r²SCAN, with faces that PET-OMat relaxed and DFT didn't predicts that NaCl-type scandium monosulfide has a nanoparticle formation energy at a size of 5 nm, from slabs relaxed only with a machine-learned interatomic potential of -2.046 eV atom⁻¹. the study of a defect (r²SCAN+rVV10, against HSE06's band edges) gives interstitial H in ThCl4 (I41/amd) a mid-gap defect formation energy in the most favourable chemical-potential limit of 1.71 eV.